Calculated properties

| Formula | Case | Functional | Remark | Passivation reaction energy relative to F2 molecules, with the Fermi level at Si0.5Ge0.5 midgap (negative if exothermic) [eV] | Passivation reaction energy (negative if exothermic) from HF, releasing 1/2 H2, Fermi level at mid-gap of Si0.5Ge0.5 [eV] |
|---|---|---|---|---|---|
| Si_2Ge≡Ge• dangling bond with added F, near the SiO2/relaxed Si0.5Ge0.5(001) interface | 1.4 Å into the Si0.5Ge0.5 from interface 1 | HSE | one site in one model; the site was built around H, so may be tight; a lower structure may be missing; not checked against measurements | -3.74 | -0.83 |